Simulation summary

Task: estimate the rev-vdW-DF2 result for an ordered monolayer of the phosphonic acid C8H19O3P (R-PO(OH)2 → RPO3H* + H*, R = octyl, H* on a surface anion) on pristine α-Al2O3(1-102) (4.11 molecules/nm², 1 per cell).
Answer: gauche defect count of the molecular tails 0 per cell, average number of bonds to the surface 2 per molecule and mean bond length between adsorbate O and surface Al 1.85 Å

Task: estimate the optB86b-vdW on r2SCAN geometries result for Bi_C in titanium carbosilicide (space group P63/mmc) (remark: not checked against measurements).
Answer: defect formation energy of dissolved Bi, carbon chemical potential from diamond, Bi from its bulk 8.27 eV

Task: estimate the HSE result for the S_N–Ge_Al complex in aluminium nitride (charge -1, spin 1/2, about Cs symmetry, nucleus: Ge with 2 N at 2.00 Å, 1 S at 2.52 Å and 2 Al at 2.58 Å, part of the defect and with the most spin) (remark: the isotropic part lacks core polarization).
Answer: isotropic ⁷³Ge hyperfine constant -77.3 MHz and ⁷³Ge dipolar hyperfine constant T (A∥ = a_iso + 2T) -28.5 MHz

Q: What does LAK on r2SCAN geometries give for an In atom (bonded to 5 O; 2.97 Å from the defect) at two interstitial H from a split H2 (charge 0; as one H on metal and a hydroxyl; the metals nearest to either H are Zn at 1.6 Å, Zn at 1.7 Å, In at 2.6 Å, Zn at 2.6 Å and In at 2.6 Å) in amorphous In-Zn oxide (In:Zn = 2:1) (remark: such values missed their lab check, which had only other elements; a learned potential made the glass)?
A: The ¹¹⁵In NMR quadrupolar coupling parameter C_Q is -219 MHz.

Task: estimate the r2SCAN on HSE06 geometries result for Ti_Mg in magnesium monoxide (charge +1, spin 1/2, about D4h symmetry, nucleus: Ti with 6 O at 2.01 to 2.09 Å, part of the defect and with the most spin) (remark: transition-metal guests' couplings missed their lab check; much of the isotropic part may be the PAW potential's error; the orbital term is left out, and may be large; in a test radical the isotropic part was over 25% off the all-electron value).
Answer: isotropic HFCC of titanium-47 27.0 MHz

Task: estimate the B3LYP-D4/C-PCM result for the third transition state in the aqueous cleavage of the Si-N bond of Si(OSiH3)2(NH2)-NHSiH3 (a cluster model of silicon oxynitride) by HO2⁻ (keeping its O-O bond) (3 further explicit waters, etchant at 1 mol/L, associative path; at this point: Si-N breaks).
Answer: length of the Si–N bond to the leaving group 2.548 Å and imag. freq. (abs. value) 136 1/cm

Q: What does r²SCAN give for a-Ga-Zn-O (Ga:Zn = 1:2) containing an Cl_i defect (mean over sites, Fermi level at the conduction band minimum, against ½Cl2) (remark: a learned potential made the glass; not checked against measurements)?
A: The E_form, charge state -1 is -1.67 eV.

Q: What does rev-vdW-DF2 give for the reaction Ni(dmap)2* → Ni(CH3N(CH3)CH2C(CH3)O)(dmap)* + H* on Al/Ni-terminated NiAl(110) precovered with 1.8 CH3CH(CH2)CH3 per nm² (1.64 nm² cell, dmap: 1-dimethylamino-2-propoxide) (remark: this method missed its lab check on clean surfaces' barriers; the barrier may be far too high, as the path may not begin at the reactant's lowest pose; any barrier to entering the layer is left out)?
A: The E_a,app (from the gas-phase reactant) is -0.64 eV.

Task: estimate the LAK with a full core hole on r2SCAN geometries result for an O atom (neighbours Zn at 1.93 Å (which has 4 O), Zn at 1.93 Å (4 O), Zn at 1.94 Å (4 O), In at 2.22 Å (6 O)) in amorphous In-Zn-O with In:Zn = 1:2 (pristine structure from quench run 3, 1 eV line broadening, absolute energy scale set by the measured peak of ZnO) (remark: such values missed their lab check; a learned potential made the glass).
Answer: location of the 5th of 5 maxima in the O K-edge absorption cross-section 544.0 eV

Task: estimate the HSE06-D3(BJ)//r2SCAN+rVV10 result for the reaction O-H* + NbCl5 → O-NbCl4* + HCl (first ligand exchange) on hydroxylated monoclinic HfO2(-111), with 2.3 terminal OH and 2.3 bridging OH per nm² (1.31 nm² cell) (remark: not checked against measurements; other bonds change too).
Answer: E(adsorbed products before desorption) − E(separated reactants) -2.56 eV

Q: What does r2SCAN with a full core hole give for an O atom (neighbours Ga at 1.92 Å (which has 4 O), In at 2.11 Å (5 O), In at 2.14 Å (6 O), Ga at 2.23 Å (6 O)) in amorphous In-Ga-O with In:Ga = 1:2 (pristine structure from quench run 2, 1 eV line broadening, absolute energy scale set by the measured peak of ZnO) (remark: such values missed their lab check; a learned potential made the glass)?
A: The X-ray absorption onset E_onset at the O K edge (0.25 Mb criterion) is 532.31 eV, the O K-edge XAS intensity-weighted average energy (IWAE, 528–548 eV) is 538.72 eV, the O K-edge XAS peak position (1st of 3 peaks) is 533.8 eV, the O K-edge photoabsorption peak location (no. 2 of 3) is 538.3 eV and the position of the 3rd of 3 oxygen K-edge X-ray absorption peaks is 545.0 eV.

Q: What does r2SCAN+rVV10 give for the reaction N2H4 → NH2* + NH2* (dissociative adsorption) on pristine Al(111) surface (lateral cell area of 1.10 nm²) (remark: this method missed its lab check on barriers; a structure isn't fully relaxed)?
A: The barrier height referenced to the adsorbed state is 0.51 eV, the transition-state energy relative to the separated reactants is -0.41 eV and the barrier for the reverse reaction is 2.00 eV.

Q: What does r²SCAN give for the V_O–Si_Ge complex in tetragonal germanium(IV) oxide (charge +2, C2v symmetry, atom: the defect's Si, with 5 O as neighbours)?
A: The on-site force constant along the stiffest axis (all other atoms fixed) is 36.8 eV/Å², the on-site force constant along the intermediate principal axis (all other atoms fixed) is 34.6 eV/Å² and the smallest eigenvalue of the on-site force-constant matrix with all other atoms held fixed is 25.1 eV/Å².

Q: What does HSE give for the Se_Si–Au_Si complex in elemental silicon (total spin moment of 2 μB in the +1 charge state and 1 μB in the 0 charge state) (remark: the spin is unsure)?
A: The E(+/0) - E_VBM is 0.51 eV and the E_CBM - E(+/0) is 0.63 eV.

Q: What does r2SCAN+rVV10 give for TDMAT/Cu(100) (clean surface) (non-dissociative adsorption, θ = 0.99 nm⁻²) (remark: this method missed its lab check)?
A: The binding energy to the surface (negative if bound) is -1.84 eV.

Q: What does BEEF-vdW on rescaled rev-vdW-DF2 geometries give for Ir substituting for one Ru atom 0.8 Å beneath the stepped Ru(10-15) surface (remark: the same calculation in rev-vdW-DF2 missed its lab check on pure metals)?
A: The ΔE_sub (Ir from Ir(s), Ru to Ru(s)) is -0.28 eV and the E_segr from a like site at 3.9 Å depth to this site (negative if exothermic) is -0.10 eV.

Task: estimate the PBEsol on HSE06 geometries result for the H_i–V_Ge complex in germanium (at the measured lattice, charge -2, spin 1/2, about Cs symmetry, nucleus: Ge with 4 Ge at 2.45 to 2.46 Å, 4.27 Å from the atom with the most spin, mean of 2 alike) (remark: probably depends on the cell's size; sensitive to the k-mesh).
Answer: ∫(ρ↑ − ρ↓) dV over the atom's Voronoi cell 0.018 electrons

Task: estimate the r2SCAN on HSE06 geometries result for the V_O–Y_Zr complex in ordered Hf0.5Zr0.5O2 (space group Pc) (polar orthorhombic phase, Hf and Zr in alternate (001) planes, charge +2, spin 1/2, on the O site with 1 Hf and 2 Zr at a mean 2.11 Å, about C1 symmetry, nucleus: Y with 7 O at 2.18 to 2.79 Å, part of the defect, 2.35 Å from the atom with the most spin).
Answer: ∫(ρ↑ − ρ↓) dV over the atom's Voronoi cell -0.001 electrons

Task: estimate the ωB97M-V//ωB97X-D3(BJ) result for the gas-phase ligand exchange TiH2I2 + BH3 → TiH3I + BH2I (remark: not checked against measurements).
Answer: Δ_rH(298 K) 114.8 kJ mol⁻¹, Gibbs free energy change for the reaction at 100 °C and 1 bar 110.1 kJ mol⁻¹, Gibbs free energy change for the reaction at 200 °C and 1 bar 108.5 kJ mol⁻¹, Gibbs free energy change for the reaction at 300 °C and 1 bar 106.7 kJ mol⁻¹ and Gibbs free energy change for the reaction at 400 °C and 1 bar 104.8 kJ mol⁻¹

Task: estimate the LAK on r2SCAN geometries result for bulk BAs (F-43m) in which 1.56% of the arsenic sites are occupied by sulfur (impurity density 5.7×10²⁰ cm⁻³) (periodic dopants in the neutral charge state, lattice vectors of the r2SCAN-relaxed undoped host, spin-orbit effects omitted) (remark: not checked against measurements).
Answer: dopant-induced VB edge shift (host-core reference) -0.039 eV, retained spectral weight at the valence band maximum (VBM) 99 %, S-projected weight of the valence-band edge 0.4 %, ΔE_C on doping (host-core aligned) -0.075 eV, unfolded spectral weight of the conduction band minimum 95 % and sulfur character of the conduction band edge 4.6 %

Q: What does r2SCAN+rVV10 give for the reaction H2S(g) → SH* + H* (dissociative adsorption; SH goes to the In atom and H to the P atom) at two top atoms that face each other across a trough (bare In and bare P) on clean InP(110) (1.47 nm² cell)?
A: The ΔE_ZPE for the forward barrier from the adsorbed state is -0.09 eV, the change in zero-point energy from the separated reactants to the transition state is -0.03 eV, the zero-point vibrational energy (ZPVE) correction to the adsorption energy prior to reaction is 0.06 eV and the ZPVE correction to the reaction energy from separated reactants to the product is 0.05 eV.

Q: What does HSE give for a Si atom (bonded to 4 O at 1.60 to 1.70 Å; 2.3 Å from the defect's centre; 2.4 Å into the amorphous SiO2 from the Si/SiO2 interface at the channel's lower face) at interstitial H (charge +1; 2.8 Å into the amorphous SiO2 from the SiO2/Hf0.5Zr0.5O2 interface nearest the channel's lower face) in a stack of Hf0.5Zr0.5O2 on SiO2/Si(001) (remark: one small model of the interface)?
A: The silicon partial atomic charge (IAO scheme, ground state) is 1.80 e.

Q: What does PBEsol ΔSCF on r2SCAN+rVV10 geometries give for a Br atom (bonded to Hf, and to Zr of the surface; accepting an H bond from O; one of 2 alike) of intact adsorbed HfBr4 on hydroxyl-covered monoclinic ZrO2(-111) with a bridging OH density of 4.5 × 10¹⁴ cm⁻² (adsorbed at an areal density of 0.75/nm²) (remark: not checked against measurements; a bond of the surface opens)?
A: The Br 3d5/2 BE shift (reference: Br attached to Hf in HfBr4 vapor) is -2.42 eV.

Task: estimate the PBEsol on HSE06 geometries result for the Ga_Si–Ga_Si complex in α-quartz silicon(IV) oxide (defect charge -1, electron spin 1/2, point symmetry ~C1).
Answer: total net spin on gallium atoms -0.01 electrons, total net spin on oxygen atoms 1.01 electrons and total net spin on silicon atoms 0.00 electrons

Task: estimate the PBEsol on HSE06 geometries result for Mg on C's site next to Si on C's site in C (space group Fd-3m) (charge -1, spin 1/2, about Cs symmetry, nucleus: C with 4 C at 1.52 to 1.55 Å, 4.33 Å from the atom with the most spin).
Answer: isotropic ¹³C hyperfine coupling constant 19.9 MHz, b(¹³C) (where A∥ = a + 2b) 1.06 MHz and ∫(ρ↑ − ρ↓) dV over the atom's Voronoi cell 0.012 electrons

Task: estimate the DD-PBE0 on HSE06 geometries result for the S_As–N_As complex in gallium monoarsenide (charge 0, spin 1/2, about Cs symmetry, nucleus: S with 4 Ga at 2.42 to 2.72 Å, part of the defect, 2.72 Å from the atom with the most spin) (remark: this charge is never the stable one; probably depends on the cell's size).
Answer: ³³S nuclear quadrupole coupling constant 7.38 MHz and ∫(ρ↑ − ρ↓) dV over the atom's Voronoi cell 0.047 electrons

Task: estimate the r²SCAN result for zinc blende AlN with Li on 8.33% of the cation sites and Hf on 16.7% of the cation sites (stress-free, one quasi-random Al36Hf8Li4N48 cell) (remark: not checked against measurements).
Answer: relative energy (wurtzite phase = 0) 125.3 meV per formula unit

Q: What does HISS give for Cu_Si in beta-carborundum (total spin moment of 2 μB in the -1 charge state and 1 μB in the -2 charge state) (remark: the spin is unsure; such values missed their lab check)?
A: The PL band width W(0 K) for hole capture by the -2 state is 0.35 eV.

Task: estimate the r2SCAN ΔSCF result for a Ga atom (neighbours O at 1.83, 1.83, 1.87 and 1.94 Å; nearest metal In at 3.20 Å) in amorphous In-Ga-O with In:Ga = 2:1 (pristine structure from quench run 7) (remark: not checked against measurements; a learned potential made the glass).
Answer: E_B(Ga 2p) − ⟨E_B(Ga 2p, defect-free film)⟩ 0.06 eV

Task: estimate the rev-vdW-DF2 result for the reaction Pt(CH3)3Cp(g) → Pt(s) + 4 C2H2(g) + 3 H2(g) (remark: this method missed its lab check, putting depositions too far uphill).
Answer: reaction energy (electronic) 8.67 eV, Δ_rG at 200 °C, p_i = 1 bar for every gas 3.79 eV, Δ_rG at 300 °C, p_i = 1 bar for every gas 2.95 eV and Δ_rG at 400 °C, p_i = 1 bar for every gas 2.11 eV

Q: What does HSE give for the Si_N–Si_N complex in beta-trisilicon tetranitride (most stable geometry for each charge state) (remark: the pair may not be bound; not checked against measurements)?
A: The variation in defect formation energy with Fermi level at the top of the valence band, charge state +2, isotropic volume change of -1.5% is 781 meV, the variation in defect formation energy with Fermi level at the top of the valence band, charge state +2, isotropic volume change of +1.5% is -773 meV, the formation energy at -2% (001) biaxial strain relative to the unstrained crystal, charge state +2, Fermi level at the valence band maximum is 2606 meV, the formation energy at +2% (001) biaxial strain relative to the unstrained crystal, charge state +2, Fermi level at the valence band maximum is -2730 meV, the change in defect formation energy at -1% strain under uniaxial stress along [100] for charge state +2, most favorable orientation, Fermi level at the VBM is 380 meV and the change in defect formation energy at +1% strain under uniaxial stress along [100] for charge state +2, most favorable orientation, Fermi level at the VBM is -393 meV.

Q: What does optB88-vdW//rev-vdW-DF2 give for N(CH3)2 adsorbed on Si-terminated NbSi2(10-12) precovered with 13.7 Si per nm² (1.53 nm² cell) (remark: the same calculation in rev-vdW-DF2 missed its lab check on clean surfaces; the surface itself rearranges; the layer rearranges into a higher form than its reference, and a lower one may exist; the layer has a lower arrangement that the search missed)?
A: The energy of formation from CH4(g), NH3(g) and H2(g) is 0.70 eV and the change in adsorbate binding energy from the clean surface (positive = weakened, negative = strengthened) is 0.20 eV.